## bare RuAl(110), surface Ru atom (bonded to 6 Al and 4 Ru, and to Ti of the adsorbate; 0.1 Å below the adsorbate-free surface's top heavy atom) beside intact adsorbed TiF4, coverage 1.00 per nm²
PBEsol ΔSCF on r2SCAN+rVV10 geometries results
remark: its lab check passed, but had no case like this
core-level Ru 3d5/2 binding-energy shift (relative to the substrate's own line): 0.16 eV